Computed values

compound & space group & functional & computed bandgap energy [eV] \\
\hline
Fr$_3$NaCd$_2$F$_9$ & P-3m1, trigonal & HSE06 & 0.0 \\